a Ga vacancy near the interface of Si3N4 on the polar faces of Al0.25Ga0.75N, 5.8 Å into the Al0.25Ga0.75N from interface 1, the metal face, (0001), of Al0.25Ga0.75N against Si3N4, at a site bonded to 4 N | HSE06 (remark: one site in one model; the defect moves or rebonds away from this site) | net spin moment (charge state +2) 1 μB | shortest distance across the vacancy, N-N (charge state +2) 1.43 Å | largest Hirshfeld spin of one atom, on N (charge state +2) 0.60 μB
interstitial N near the interface of amorphous Al2O3 on amorphous InGaZn4O7, 1.7 Å into the amorphous InGaZn4O7 from interface 1, bonded to 1 Al + 2 O at charge +3, bonded to 1 O + 3 Zn at charge -1 | HSE06 (remark: one site in one model) | net spin moment (charge state -1) 0.00 μB | length of the N atom's shortest bond, to O (charge state -1) 1.480 Å | intrinsic atomic orbital (IAO) charge of the N atom (charge state -1) -1.12 e
defect complex V_O + 2 F near the heterointerface of an amorphous HfO2 film on amorphous InGaZnO4, 5.7 Å deep in a-HfO2, measured from interface 1 | HSE06 (remark: one site in one model) | net spin moment (charge state +2) 0.00 μB
O vacancy near the interface of ZrO2/SiO2 on Si(001), 2.3 Å into amorphous SiO2 from interface 3 (second SiO2/ZrO2 interface), site bonded to 2 Si | HSE06 (remark: one site in one model) | net spin moment (charge state +2) 0.00 μB | shortest distance across the vacancy, Si-Si (charge state +2) 6.19 Å
interstitial hydrogen close to the interface between SiO2 and GaN(1-100), depth of 0.1 Å in amorphous SiO2 from interface 1, 1 N neighbor(s) in charge state +1, 1 N neighbor(s) in charge state -1 | HSE06 (remark: one site in one model; its depth differs with its charge) | net spin moment (charge state +1) 0.00 μB | length of the H atom's shortest bond, to N (charge state +1) 1.013 Å | intrinsic atomic orbital (IAO) charge of the H atom (charge state +1) 0.27 e
interstitial O near the interface of HfO2 on Ge(001), 0.5 Å into the Ge from interface 1, the upper (001) face of Ge against HfO2, bonded to 2 Ge at charge +2, bonded to 1 Ge + 1 Hf at charge -2 | HSE06 (remark: one site in one model; the defect moves or rebonds away from this site; its depth differs with its charge) | net spin moment (charge state -1) 1 μB | length of the O atom's shortest bond, to Ge (charge state -1) 1.721 Å | intrinsic atomic orbital (IAO) charge of the O atom (charge state -1) -0.83 e | largest Hirshfeld spin of one atom, on Ge (charge state -1) 0.41 μB
interstitial niobium within the layer of free-standing single-layer 2H-MoS2 | HSE06 (remark: the same atoms are lower as another defect; the spin is unsure; such sites, shapes and spins missed their lab check) | net spin moment (charge +1) 2 μB
Zn on Al's site near the interface of amorphous Al2O3 on amorphous In3GaZn2O8, 2.3 Å into the amorphous Al2O3 from interface 2, at a site bonded to 4 O | HSE06 (remark: one site in one model) | net spin moment (charge state 0) 1 μB | length of the Zn atom's shortest bond, to O (charge state 0) 1.869 Å | intrinsic atomic orbital (IAO) charge of the Zn atom (charge state 0) 1.57 e | largest Hirshfeld spin of one atom, on O (charge state 0) 0.79 μB
N-on-O substitutional defect near the amorphous HfO2/amorphous InGaZn4O7 heterointerface, interface 2, depth 5.5 Å into a-HfO2, 4 hafnium neighbors | HSE06 (remark: one site in one model) | net spin moment (charge state -1) 0.00 μB | length of the N atom's shortest bond, to Hf (charge state -1) 2.031 Å | intrinsic atomic orbital (IAO) charge of the N atom (charge state -1) -0.89 e
one Br atom on free-standing graphene with a divacancy whose 4 rim atoms are replaced by O, at the maximum of the minimum-energy path through the sheet | RPBE-D3(0) on r²SCAN+rVV10 geometries (remark: bonds of the sheet break open) | net spin moment 0.00 μB
an N dangling bond (backed by three Ga) with added F near the interface of SiO2 on the polar faces of Al0.25Ga0.75N, 1.1 Å into the Al0.25Ga0.75N from interface 2, the N face, (000-1), of Al0.25Ga0.75N against SiO2 | HSE06 (remark: one site in one model) | net spin moment (charge state 0) 0.00 μB | length of the F atom's shortest bond, to N (charge state 0) 1.449 Å | intrinsic atomic orbital (IAO) charge of the F atom (charge state 0) -0.19 e
W vacancy (V_W) close to the interface between amorphous HfO2 and the underlying monolayer WSe2, 3.2 Å inside the 1L-WSe2 from interface 2, site with 6 bonds to Se | HSE06+D3(BJ) (remark: one site in one model; the carrier is trapped on other atoms nearby) | net spin moment (charge state -3) 3 μB | shortest distance across the vacancy, Se-Se (charge state -3) 3.19 Å | largest Hirshfeld spin of one atom, on W (charge state -3) 0.44 μB
near-interface V_N in a pseudomorphic Al0.5Ga0.5N/GaN(0001) heterostructure, 6.1 Å deep in GaN from interface 2, the N-polar (000-1) face of GaN in contact with Al0.5Ga0.5N, 4-fold Ga coordinated | HSE06 (remark: one site in one model) | net spin moment (charge state +1) 0.00 μB | shortest distance across the vacancy, Ga-Ga (charge state +1) 3.19 Å
one H atom on free-standing monolayer h-BN with a four-atom hole (one N and its three neighbours) whose 6 rim atoms each carry one H, at the maximum of the minimum-energy path through the sheet | RPBE-D3(0) on r²SCAN+rVV10 geometries (remark: changing places with one of the sheet's atoms may be far easier) | net spin moment 1 μB
Ge dissolved interstitially in a-Si:H with 10% H, charge q = 0, average of all cells | r2SCAN (remark: a learned potential made the glass; a saddle is unconfirmed; an electronic state is unsure) | net spin moment (at the transition state of migration) 0.0 μB | distance from Ge to its nearest atom (at the transition state of migration) 2.35 Å | strain energy of the glass (at the transition state of migration) 2.68 eV
one C atom on free-standing graphene with a divacancy, in its as-landed position | rev-vdW-DF2 on r²SCAN+rVV10 geometries (remark: bonds of the sheet break open) | net spin moment 1.4 μB
Mo vacancy (V_Mo) close to the interface between amorphous HfO2 and the underlying monolayer MoS2, 3.0 Å inside the 1L-MoS2 from interface 1, site with 6 bonds to S | HSE06+D3(BJ) (remark: one site in one model; the carrier is trapped on other atoms nearby) | net spin moment (charge state +1) 1 μB | shortest distance across the vacancy, S-S (charge state +1) 2.87 Å | largest Hirshfeld spin of one atom, on Mo (charge state +1) 0.36 μB
near-interface H-decorated P_Si defect in the polar-face SiO2/4H-SiC stack, in the 4H-SiC, 3.2 Å away from interface 1 with SiO2, Si face (0001) | HSE06 (remark: one site in one model) | net spin moment (charge state +1) 1 μB | largest Hirshfeld spin of one atom, on P (charge state +1) 0.37 μB
oxygen interstitial near the interface between orthorhombic Hf0.5Zr0.5O2(100) and amorphous SiO2, 0.2 Å into the orthorhombic Hf0.5Zr0.5O2 from interface 1, bonded to 1 Hf + 2 Zr at charge +1, bonded to 1 Hf + 2 Zr at charge -2 | HSE06 (remark: one site in one model; the defect moves or rebonds away from this site) | net spin moment (charge state -2) 0.00 μB | length of the O atom's shortest bond, to Zr (charge state -2) 2.036 Å | intrinsic atomic orbital (IAO) charge of the O atom (charge state -2) -0.80 e
Si vacancy with added H near the interface of pseudomorphic Si0.75Ge0.25 on Si(001), depth in Si0.75Ge0.25 = 3.4 Å, relative to interface 1 | HSE06 (remark: one site in one model) | net spin moment (charge state -1) 0.00 μB | length of the H atom's shortest bond, to Si (charge state -1) 1.490 Å | intrinsic atomic orbital (IAO) charge of the H atom (charge state -1) -0.09 e
interstitial Ga near the interface of amorphous SiO2 on amorphous InGaZnO4 (model 2), 2.3 Å into the amorphous SiO2 from interface 2, bonded to 4 O at charge +3, bonded to 1 O at charge +1 | HSE06 (remark: one site in one model) | net spin moment (charge state +1) 0.00 μB | length of the Ga atom's shortest bond, to O (charge state +1) 2.050 Å | intrinsic atomic orbital (IAO) charge of the Ga atom (charge state +1) 0.52 e
an O vacancy near the interface of amorphous SiO2 on monolayer MoS2, 5.1 Å into the amorphous SiO2 from interface 1, at a site bonded to 2 Si | HSE06+D3(BJ) (remark: one site in one model) | net spin moment (charge state +2) 0.00 μB | shortest distance across the vacancy, Si-Si (charge state +2) 3.20 Å
O vacancy near the interface of HfO2/SiO2 on Si(001) (model 2), depth 3.1 Å into a-HfO2 from the second SiO2–HfO2 interface (interface 3), bonded to 3 Hf | HSE06 (remark: one site in one model) | net spin moment (charge state +2) 0.00 μB | shortest distance across the vacancy, Hf-Hf (charge state +2) 3.20 Å
interstitial hydrogen close to the interface of a HfO2/SiO2 bilayer on (001)-oriented Si0.5Ge0.5 biaxially strained to the Si lattice constant, 0.6 Å into the amorphous SiO2 from interface 1, the upper (001) face of Si0.5Ge0.5 against SiO2, bonded to 1 Ge + 1 Si at charge +1, bonded to 1 Si at charge -1 | HSE06 (remark: one site in one model; its rebonding leaves an atom further out short of a bond) | net spin moment (charge state 0) 1 μB | length of the H atom's shortest bond, to Si (charge state 0) 1.481 Å | intrinsic atomic orbital (IAO) charge of the H atom (charge state 0) -0.18 e | largest Hirshfeld spin of one atom, on Ge (charge state 0) 0.45 μB
V_O–2F complex near the a-Al2O3/β-Ga2O3(-201) interface, 1.1 Å into β-Ga2O3 from interface 1 | HSE06 (remark: one site in one model) | net spin moment (charge state +2) 0.00 μB
Ga-on-As substitution close to the Al2O3/In0.5Ga0.5As(001) interface, In0.5Ga0.5As cation-terminated, at a depth of 4.7 Å in In0.5Ga0.5As from interface 2 with Al2O3, bottom In0.5Ga0.5As(001) face with cation termination, site with bonds to 2 Ga and 2 In | HSE06 (remark: one site in one model) | net spin moment (charge state 0) 0.00 μB | length of the Ga atom's shortest bond, to Ga (charge state 0) 2.439 Å | intrinsic atomic orbital (IAO) charge of the Ga atom (charge state 0) -0.16 e
an O vacancy near the interface of monoclinic ZrO2(001) on amorphous SiO2, 1.8 Å into the monoclinic ZrO2 from interface 2, at a site bonded to 3 Zr | HSE06 (remark: one site in one model) | net spin moment (charge state -1) 1 μB | shortest distance across the vacancy, Zr-Zr (charge state -1) 3.36 Å | largest Hirshfeld spin of one atom, on Zr (charge state -1) 0.33 μB
nitrogen interstitial near the heterointerface of an amorphous Al2O3 film on amorphous InGa3Zn2O8, 0.7 Å into the amorphous InGa3Zn2O8 from interface 2, bonded to 1 In + 2 O at charge +3, bonded to 1 Ga + 1 O + 2 Zn at charge -1 | HSE06 (remark: one site in one model) | net spin moment (charge state 0) 1 μB | length of the N atom's shortest bond, to O (charge state 0) 1.335 Å | intrinsic atomic orbital (IAO) charge of the N atom (charge state 0) -0.32 e | largest Hirshfeld spin of one atom, on N (charge state 0) 0.61 μB
V_O near the a-ZrO2/a-Al2O3 interface, interface 1, depth 2.0 Å into a-ZrO2, 3 zirconium neighbors | HSE06 (remark: one site in one model) | net spin moment (charge state -1) 1 μB | shortest distance across the vacancy, Zr-Zr (charge state -1) 3.23 Å | largest Hirshfeld spin of one atom, on Zr (charge state -1) 0.36 μB
defect complex V_O + 2 H near the heterointerface of an amorphous HfO2 film on amorphous SiO2, 5.5 Å deep in a-SiO2, measured from interface 1 | HSE06 (remark: one site in one model; the passivant doesn't stay bonded at the defect; its depth differs with its charge) | net spin moment (charge state +2) 0.00 μB
one C atom on free-standing monolayer h-BN with a four-atom hole (one N and its three neighbours), in its as-landed position | RPBE-D3(0) on r²SCAN+rVV10 geometries (remark: bonds of the sheet break open) | net spin moment 2 μB
an Al vacancy near the interface of Al2O3 on Al0.25Ga0.75N(0001), 6.0 Å into the Al0.25Ga0.75N from interface 1, the Ga face, (0001), of Al0.25Ga0.75N against Al2O3, at a site bonded to 4 N | HSE06 (remark: one site in one model) | net spin moment (charge state -3) 0.00 μB | shortest distance across the vacancy, N-N (charge state -3) 3.47 Å